formula, system, method, largest C-Pt-N angle [degrees]
gaseous PtMe3(NH2)⁻, "doublet, anion of: amidotrimethylplatinum", ωB97X-D3(BJ), 166